- ruthenium (0001) surface with an ordered (2×2) oxygen adlayer in hcp hollows at 1/4 monolayer coverage, tetrakis(dimethylamido)hafnium adsorbed on a full inhibitor layer of aniline (bound by aniline → C6H6N* + ½ H2; 4.0 per nm²), at a gas pressure of 10 Pa, in a 1.76 nm² simulation cell: transition-state theory on rev-vdW-DF2//r²SCAN+rVV10 (remark: not checked against measurements; with estimated vibrations) log10 of the equilibrium fractional coverage by the intact molecule, ignoring reactions (250 °C) -10.2
- a-HfO2 slab with 6.7 surface OH per nm², tetraisopropoxohafnium adsorbed on a full inhibitor layer of (dimethylamino)trimethylsilane (bound by SiMe3(NMe2) + H* → SiC3H9* + C2H7N; 2.5 per nm²), cell footprint 1.19 nm²: r²SCAN+rVV10 (remark: not checked against measurements; crowded by its periodic images; one patch of a glass that a learned potential made) molecular adsorption energy (negative if bound) -1.06 eV
- a-SiO2 slab with 4.1 surface OH per nm², reaction O-H* + Ru(EtCp)2 → O-Ru(EtCp)* + EtCpH (Ru(EtCp)2 = bis(ethylcyclopentadienyl)ruthenium) at a full inhibitor layer of (tert-butyl)(dimethylamino)dimethylsilane (bound by SiMe2(tBu)(NMe2) + H* → SiC6H15* + C2H7N; 2.1 per nm²), cell footprint 1.45 nm²: optB88-vdW//r²SCAN+rVV10 (remark: not checked against measurements; an unconfirmed saddle; one patch of a glass that a learned potential made; the slab has a lower form) transition-state energy (relative to the separated reactants) 1.10 eV, activation barrier (from the adsorbed state) 2.23 eV
- pristine W(110), reaction HfCpCl3 → C5H4Cl3Hf* + H* (by C-H scission; HfCpCl3 = trichloro(cyclopentadienyl)hafnium) at a full inhibitor layer of butanethiol (bound by BuSH → C4H9S* + ½ H2; 6.1 per nm²), cell footprint 1.48 nm²: r²SCAN+rVV10 (remark: not checked against measurements; from a constrained structure, not a true saddle; the inhibitors move aside, over an unknown barrier) transition-state energy (relative to the separated reactants) 4.61 eV, activation barrier (from the adsorbed state) 4.93 eV, shift of the transition-state energy by the inhibitor (inhibited less uninhibited surface, each at its best site) 7.51 eV
- 2×1-reconstructed Ge(100) with both atoms of each dimer terminated by one H apiece, AsH3 adsorbed, at a gas pressure of 10 Pa, in a 1.28 nm² simulation cell: transition-state theory on ωB97M-V//r²SCAN+rVV10 (remark: not checked against measurements) log10 of the equilibrium fractional coverage by the intact molecule, ignoring reactions (250 °C) -8.1
- amorphous WO3 with 4.1 × 10¹⁴ OH/cm² (model of W native oxide), reaction C6H11O* + H2 → C6H12O + H* at a full inhibitor layer of 3-hexyne (bound by hexyne + H* → C6H11*; 2.7 per nm²), cell footprint 1.46 nm²: HSE06-D3(BJ)//r²SCAN+rVV10 (remark: r2SCAN+rVV10 missed its lab check on layers' densities and losses; one patch of a glass that a learned potential made) activation barrier (from the adsorbed state) 2.25 eV, transition-state energy (relative to the separated reactants) 2.21 eV, reaction energy (from the separated reactants to the adsorbed products) 0.86 eV, reaction energy (from the separated reactants to the separated products) 1.43 eV, desorption energy of the gaseous product 0.57 eV
- pristine TiN(100), MoO2Cl2 adsorbed on a full inhibitor layer of methanethiol (bound by MeSH → CH3S* + ½ H2; 6.2 per nm²), less one molecule per cell,, cell footprint 1.78 nm²: optB88-vdW//r²SCAN+rVV10 (remark: not checked against measurements) molecular adsorption energy (negative if bound) -1.77 eV
- pristine Cu(111), reaction C12H28NSi* + H2O → SiMe2(nOct)(NMe2) + OH* at a full inhibitor layer of (dimethylamino)dimethyl(octyl)silane (bound by SiMe2(nOct)(NMe2) → SiC12H28N* + ½ H2; 1.3 per nm²), cell footprint 1.48 nm²: r²SCAN+rVV10 (remark: crowded by its periodic images) Bader charge of the reacting C atom at the transition state -1.17 e, Bader charge of the reacting N atom at the transition state -1.42 e, Bader charge of the reacting O atom at the transition state -1.17 e, Bader charge of the reacting H atom at the transition state 0.46 e
- bare Pt(111), H2O adsorbed on a full inhibitor layer of 3-hexyne (bound by hexyne → C6H9* + ½ H2; 3.0 per nm²), 1.67 nm² cell, gas at 10 Pa: transition-state theory on r²SCAN+rVV10 (remark: this method missed its lab check on layers' densities and losses) log10 of the equilibrium fractional coverage by the intact molecule, ignoring reactions (250 °C) -7.2
- a-TiO2 slab with 4.1 surface OH per nm², reaction O-[C3H9Si]* + TiCl4 → O-TiCl3* + [C3H9Si]Cl at a full inhibitor layer of (dimethylamino)trimethylsilane (bound by SiMe3(NMe2) + H* → SiC3H9* + C2H7N; 3.4 per nm²), less one molecule per cell,, at a gas pressure of 10 Pa, in a 1.46 nm² simulation cell: transition-state theory on ωB97M-V//r²SCAN+rVV10 (remark: not checked against measurements; one patch of a glass that a learned potential made; with estimated vibrations) log10 of the net rate per site in s⁻¹, ignoring competing reactions (150 °C) -3.4, log10 of the net rate per site in s⁻¹, ignoring competing reactions (250 °C) -2.6, log10 of the net rate per site in s⁻¹, ignoring competing reactions (350 °C) -2.3
- pristine Co(0001), reaction HfCp2Me2 → Hf(C5H5)2Me* + Me* (HfCp2Me2 = bis(cyclopentadienyl)dimethylhafnium), cell footprint 0.84 nm²: r²SCAN+rVV10 (remark: this method missed its lab check on barriers; an approximate top, which may be no true saddle; crowded by its periodic images) activation barrier (from the adsorbed state) 0.23 eV, transition-state energy (relative to the separated reactants) -1.10 eV
- bare Mo(110), reaction InMe3 → InMe2* + Me* (InMe3 = trimethylindium) at a full inhibitor layer of butanethiol (bound by BuSH → C4H9S* + ½ H2; 5.9 per nm²), 1.54 nm² cell: rev-vdW-DF2//r²SCAN+rVV10 (remark: not checked against measurements; from a constrained structure, not a true saddle; the inhibitors move aside, over an unknown barrier; the top may be a constrained point on the way into the layer) transition-state energy (relative to the separated reactants) 2.21 eV
- amorphous MoO3 with 4.1 OH per nm² (a model of molybdenum's native oxide), HfCl4 adsorbed on a full inhibitor layer of bis(dimethylamino)dimethylsilane (bound by SiMe2(NMe2)2 + H* → SiC4H12N* + C2H7N; 2.0 per nm²), 1.46 nm² cell: transition-state theory on optB88-vdW//r²SCAN+rVV10 (remark: not checked against measurements; one patch of a glass that a learned potential made; with estimated vibrations) Arrhenius activation energy of molecular desorption (250 °C) 1.19 eV, log10 of the rate constant of molecular desorption in s⁻¹ (150 °C) 3.6, log10 of the rate constant of molecular desorption in s⁻¹ (250 °C) 6.3, log10 of the rate constant of molecular desorption in s⁻¹ (350 °C) 8.1
- bare Si-Co-Si-terminated CoSi2(111) surface, reaction [C6H5N]H* + MoO2Cl2 → [C6H5N]MoOCl2(OH)* at a full inhibitor layer of aniline (bound by aniline → C6H6N* + H*; 3.6 per nm²), cell footprint 1.10 nm²: r²SCAN+rVV10 (remark: not checked against measurements) reaction energy (from the separated reactants to the adsorbed products) -0.80 eV
- disordered RuO2 layer on Ru(0001), with 3.8 OH per nm² (a model of ruthenium's native oxide), reaction Ru(EtCp)2 → C14H17Ru* + H* (by C-H scission, and then H2O leaves to the gas; Ru(EtCp)2 = bis(ethylcyclopentadienyl)ruthenium) at a full inhibitor layer of pyridine (bound by pyridine → pyridine*; 1.9 per nm²), 1.57 nm² cell: optB88-vdW//r²SCAN+rVV10 (remark: not checked against measurements; its electronic state is in doubt; one patch of a glass that a learned potential made; the reference layer relaxed to a lower form) transition-state energy (relative to the separated reactants) 0.03 eV, activation barrier (from the adsorbed state) 1.42 eV, shift of the transition-state energy by the inhibitor (inhibited less uninhibited surface, each at its best site) 0.55 eV, reaction energy (from the separated reactants to the adsorbed products) -0.51 eV, reaction energy (from the separated reactants to the separated products) 0.16 eV
- OH/H-terminated Si0.5Ge0.5(100) (Si-OH and Ge-H on every dimer, alternating from side to side along the row), reaction MoO2Cl2 → MoOCl2(H)* + O* (in which the surface's Si-Ge bond parts, with what it took from the surface in brackets, with further changes of bonds), at a gas pressure of 10 Pa, in a 1.22 nm² simulation cell: transition-state theory on rev-vdW-DF2//r²SCAN+rVV10 (remark: this method missed its lab check on sticking probabilities; a lower, reacted state exists; one random arrangement of the alloy; other bonds change too; the product can fall back, so it assumes a further step that takes 1 s; with estimated vibrations) log10 of the net rate per site in s⁻¹, ignoring competing reactions (150 °C) -2.4, log10 of the net rate per site in s⁻¹, ignoring competing reactions (250 °C) -2.3, log10 of the net rate per site in s⁻¹, ignoring competing reactions (350 °C) -3.5, log10 of the net rate per site in s⁻¹, ignoring competing reactions (450 °C) -5.0